DFT results

1. Sr2HfTiO6 (space group Pmm2), [100] axis strained by +2.25%, remaining dimensions unchanged: revPBE (remark: doubtful) direction-averaged hole mass m_h (harmonic mean) 1.404 m0
2. CaCdC2O6 (space group R-3), +1% isotropic strain within the (10-10) plane: PET-OMat-S (machine-learned potential) E_strained − E_unstrained 0.863 meV atom⁻¹, mean in-plane normal stress in the tension-positive convention 1.125 GPa
3. C54 titanium disilicide (space group Fddd), +1.5% isotropic strain within the (010) plane: optB86b-vdW N(E) within ~0.2 eV of E_F 0.387 states/eV per atom
4. Ca3Ga2O5Cl2 (space group I4/mmm), -2% [110] uniaxial strain: SevenNet-0+D3(BJ) (machine-learned potential) V/N 13.9 A^3/atom